Simulation summary

amorphous oxide of Ga and Zn in the atomic ratio 1:1, Zn atom (bonded to 4 O; 2.40 Å from the defect) at an O vacancy holding two H (charge +2; as one H on metal and a hydroxyl; the missing O was bonded to 2 Ga and 1 Zn; nearest metals Ga at 1.7 Å, Ga at 1.9 Å, Zn at 2.3 Å, Zn at 2.7 Å and Ga at 3.4 Å) / r²SCAN (remark: such values missed their lab check; a learned potential made the glass) / quadrupole coupling C_Q of ⁶⁷Zn: 18.2 MHz / field-gradient asymmetry η: 0.82
amorphous oxide of In and Zn in the atomic ratio 1:2, Zn atom (bonded to 4 O; 3.99 Å from the defect) at an O vacancy holding one H (charge +1; as H on metal; the missing O was bonded to 2 In and 1 Zn; nearest metals Zn at 1.8 Å, In at 2.0 Å, In at 2.3 Å, In at 3.2 Å and Zn at 3.5 Å) / HSE06 on r²SCAN geometries (remark: such values missed their lab check; a learned potential made the glass) / quadrupole coupling C_Q of ⁶⁷Zn: -23.9 MHz
amorphous oxide of In and Zn in the atomic ratio 1:5, Zn atom (bonded to 4 O; 2.54 Å from the defect) at interstitial H (charge -1; as a hydroxyl; nearest metals Zn at 2.4 Å, Zn at 2.4 Å, Zn at 2.5 Å, Zn at 2.6 Å and Zn at 2.6 Å) / HSE06 on r²SCAN geometries (remark: such values missed their lab check; a learned potential made the glass; it may ionize in a larger cell; metals trap two of the electrons, and in HSE06 such forms are almost never as stable as charge +1; includes a lasting rearrangement of the glass) / quadrupole coupling C_Q of ⁶⁷Zn: 18.4 MHz
low-density non-crystalline InGaZnO₄ (mass density 4.75 g/cm³), Zn atom (neighbours O at 1.88, 1.89 and 1.92 Å; nearest metal Ga at 3.04 Å; 2.85 Å from the defect) at an O vacancy (charge +2; the missing O was bonded to 1 In and 3 Zn; nearest metals Zn at 2.0 Å, Zn at 2.5 Å, In at 2.5 Å, Zn at 2.9 Å and Zn at 3.2 Å) / r²SCAN (remark: such values missed their lab check; a learned potential made the glass) / quadrupole coupling C_Q of ⁶⁷Zn: 53.7 MHz / field-gradient asymmetry η: 0.19
amorphous Ga-Zn oxide (Ga:Zn = 1:2), Zn atom (bonded to 4 O; to 5 O without the defect; 4.00 Å from the defect) at an O vacancy (charge 0; the missing O was bonded to 4 Zn; nearest metals Zn at 1.5 Å, Zn at 1.6 Å, Zn at 1.9 Å, Zn at 2.2 Å and Zn at 3.1 Å) / HSE06 on r²SCAN geometries (remark: such values missed their lab check; a learned potential made the glass) / quadrupole coupling C_Q of ⁶⁷Zn: 39.0 MHz
amorphous In-Ga-Zn oxide (In:Ga:Zn = 1:3:6), Zn atom (bonded to 4 O at 1.93 to 2.19 Å), defect-free, quenched sample 5 / HSE06 on r²SCAN geometries (remark: such values missed their lab check; a learned potential made the glass) / quadrupole coupling C_Q of ⁶⁷Zn: 25.1 MHz
amorphous oxide of Ga and Zn in the atomic ratio 2:1, Zn atom (bonded to 4 O at 1.94 to 2.27 Å), quenched structure 5, no defects / HSE06 on r²SCAN geometries (remark: such values missed their lab check; a learned potential made the glass; the sign means little, as η is near 1) / quadrupole coupling C_Q of ⁶⁷Zn: 22.5 MHz
amorphous In-Zn oxide (In:Zn = 1:3), Zn atom (with a share of the trapped electrons; neighbours O at 2.06 and 2.08 Å; H at 1.60 Å; nearest metal Zn at 2.61 Å; 1.48 Å from the defect) at an O vacancy with one H 2.5 Å away (charge -1; as H on metal; the missing O was bonded to 1 In and 3 Zn; the metals nearest to the vacant site are Zn at 1.5 Å, Zn at 1.7 Å, In at 2.1 Å, Zn at 2.1 Å and Zn at 3.1 Å) / r²SCAN (remark: such values missed their lab check; a learned potential made the glass; it may ionize in a larger cell; metals trap two of the electrons, and in HSE06 such forms are almost never as stable as charge +1; the sign means little, as η is near 1) / quadrupole coupling C_Q of ⁶⁷Zn: -18.2 MHz / field-gradient asymmetry η: 0.98
amorphous multicomponent oxide with In, Ga and Zn cations in a mole ratio of 2:1:2, Zn atom (bonded to 4 O; 3.79 Å from the defect) at an O vacancy holding two H (charge +2; as one H on metal and a hydroxyl; the missing O was bonded to 2 In and 1 Zn; nearest metals In at 1.8 Å, Zn at 2.5 Å, Zn at 2.7 Å, In at 2.8 Å and Zn at 3.2 Å) / HSE06 on r²SCAN geometries (remark: such values missed their lab check; a learned potential made the glass; the structure isn't a minimum in HSE06; includes a lasting rearrangement of the glass) / quadrupole coupling C_Q of ⁶⁷Zn: 27.3 MHz
amorphous In-Ga-Zn oxide (In:Ga:Zn = 2:1:3), Zn atom (bonded to 5 O at 1.95 to 2.31 Å), defect-free, quenched sample 6 / r²SCAN (remark: such values missed their lab check; a learned potential made the glass) / quadrupole coupling C_Q of ⁶⁷Zn: 25.5 MHz / field-gradient asymmetry η: 0.74
amorphous oxide of Ga and Zn in the atomic ratio 1:5, Zn atom (bonded to 4 O; 3.88 Å from the defect) at interstitial H (charge -1; as H on metal; nearest metals Zn at 1.6 Å, Ga at 2.6 Å, Zn at 2.7 Å, Zn at 3.0 Å and Ga at 3.0 Å) / LAK on r²SCAN geometries (remark: such values missed their lab check; a learned potential made the glass; usually not the lowest form at this charge; includes a lasting rearrangement of the glass) / quadrupole coupling C_Q of ⁶⁷Zn: 28.2 MHz
amorphous multicomponent oxide with In, Ga and Zn cations in a mole ratio of 3:1:2, Zn atom (neighbours O at 1.91, 2.01 and 2.05 Å; H at 1.67 Å; nearest metal Zn at 2.66 Å; 1.67 Å from the defect) at an O vacancy with one H 4.0 Å away (charge -1; as H on metal; the missing O was bonded to 2 In and 2 Zn; the metals nearest to the vacant site are In at 1.3 Å, In at 1.7 Å, In at 2.8 Å, Zn at 3.8 Å and Ga at 3.8 Å) / HSE06 on r²SCAN geometries (remark: such values missed their lab check; a learned potential made the glass; metals trap two of the electrons, and in HSE06 such forms are almost never as stable as charge +1; the sign means little, as η is near 1) / quadrupole coupling C_Q of ⁶⁷Zn: -22.3 MHz / field-gradient asymmetry η: 0.92
amorphous multicomponent oxide with In, Ga and Zn cations in a mole ratio of 1:1:2, Zn atom (bonded to 4 O; 1.93 Å from the defect) at an O vacancy (charge 0; the missing O was bonded to 1 In and 2 Zn; nearest metals Zn at 1.9 Å, Zn at 2.0 Å, Ga at 2.7 Å, In at 2.7 Å and Zn at 3.5 Å) / r²SCAN (remark: such values missed their lab check; a learned potential made the glass) / quadrupole coupling C_Q of ⁶⁷Zn: 24.4 MHz / field-gradient asymmetry η: 0.69
amorphous multicomponent oxide with In, Ga and Zn cations in a mole ratio of 10:1:1, Zn atom (bonded to 4 O; 3.64 Å from the defect) at interstitial H (charge -1; as H on metal; nearest metals In at 1.9 Å, In at 2.0 Å, Zn at 2.5 Å, In at 3.0 Å and In at 3.6 Å) / LAK on r²SCAN geometries (remark: such values missed their lab check; a learned potential made the glass; usually not the lowest form at this charge) / quadrupole coupling C_Q of ⁶⁷Zn: 22.0 MHz
amorphous In-Ga-Zn oxide (In:Ga:Zn = 5:1:6), Zn atom (bonded to 4 O; 2.43 Å from the defect) at interstitial H (charge -1; as a hydroxyl; nearest metals Zn at 2.4 Å, Zn at 2.4 Å, In at 2.6 Å, In at 2.7 Å and Ga at 3.1 Å) / HSE06 on r²SCAN geometries (remark: such values missed their lab check; a learned potential made the glass; it may ionize in a larger cell; metals trap two of the electrons, and in HSE06 such forms are almost never as stable as charge +1) / quadrupole coupling C_Q of ⁶⁷Zn: -16.9 MHz
amorphous Ga-Zn oxide (Ga:Zn = 5:1), Zn atom (neighbours O at 1.96, 1.96, 2.07 and 2.08 Å; nearest metal Ga at 2.92 Å; 3.93 Å from the defect) at an O vacancy (charge +2; the missing O was bonded to 3 Ga; nearest metals Ga at 1.5 Å, Ga at 2.0 Å, Ga at 2.8 Å, Ga at 3.0 Å and Ga at 3.4 Å) / HSE06 on r²SCAN geometries (remark: such values missed their lab check; a learned potential made the glass) / quadrupole coupling C_Q of ⁶⁷Zn: 18.1 MHz / field-gradient asymmetry η: 0.28
amorphous multicomponent oxide with In, Ga and Zn cations in a mole ratio of 2:1:1, Zn atom (bonded to 3 O and 1 H; to 4 O without the defect; 1.88 Å from the defect) at an O vacancy holding one H (charge -1; as H on metal; the missing O was bonded to 1 In, 2 Ga and 1 Zn; nearest metals Ga at 1.6 Å, Ga at 1.6 Å, Zn at 2.1 Å, In at 2.1 Å and In at 3.7 Å) / HSE06 on r²SCAN geometries (remark: such values missed their lab check; a learned potential made the glass; it may ionize in a larger cell; metals trap two of the electrons, and in HSE06 such forms are almost never as stable as charge +1) / quadrupole coupling C_Q of ⁶⁷Zn: 33.9 MHz
amorphous In-Zn oxide (In:Zn = 1:1), Zn atom (bonded to 4 O; 3.28 Å from the defect) at interstitial H (charge -1; as a hydroxyl; nearest metals Zn at 2.3 Å, Zn at 2.5 Å, In at 2.8 Å, Zn at 3.3 Å and In at 3.3 Å) / r²SCAN (remark: such values missed their lab check; a learned potential made the glass; it may ionize in a larger cell; metals trap two of the electrons, and in HSE06 such forms are almost never as stable as charge +1) / quadrupole coupling C_Q of ⁶⁷Zn: 32.9 MHz / field-gradient asymmetry η: 0.59
amorphous In-Ga-Zn oxide (In:Ga:Zn = 2:3:1), Zn atom (bonded to 4 O; 4.00 Å from the defect) at interstitial H (charge -1; as H on metal; nearest metals Ga at 1.6 Å, Ga at 2.3 Å, Ga at 2.5 Å, Ga at 2.7 Å and Ga at 3.0 Å) / HSE06 on r²SCAN geometries (remark: such values missed their lab check; a learned potential made the glass; usually not the lowest form at this charge) / quadrupole coupling C_Q of ⁶⁷Zn: 21.1 MHz
amorphous multicomponent oxide with In, Ga and Zn cations in a mole ratio of 1:4:1, Zn atom (bonded to 4 O; 2.56 Å from the defect) at an O vacancy holding two H (charge +2; as one H on metal and a hydroxyl; the missing O was bonded to 2 Ga and 1 Zn; nearest metals Ga at 1.8 Å, Ga at 1.9 Å, Zn at 2.6 Å, Ga at 2.9 Å and Ga at 3.7 Å) / LAK on r²SCAN geometries (remark: such values missed their lab check; a learned potential made the glass) / quadrupole coupling C_Q of ⁶⁷Zn: 26.6 MHz
amorphous oxide of In and Zn in the atomic ratio 2:1, Zn atom (bonded to 4 O at 1.92 to 1.99 Å), quenched structure 3, no defects / r²SCAN (remark: such values missed their lab check; a learned potential made the glass) / quadrupole coupling C_Q of ⁶⁷Zn: -13.8 MHz / field-gradient asymmetry η: 0.62
amorphous oxide of In and Zn in the atomic ratio 5:1, Zn atom (bonded to 5 O; 3.25 Å from the defect) at an O vacancy (charge +2; the missing O was bonded to 4 In; nearest metals In at 1.8 Å, In at 2.4 Å, In at 2.9 Å, In at 3.0 Å and Zn at 3.2 Å) / LAK on r²SCAN geometries (remark: such values missed their lab check; a learned potential made the glass) / quadrupole coupling C_Q of ⁶⁷Zn: 19.2 MHz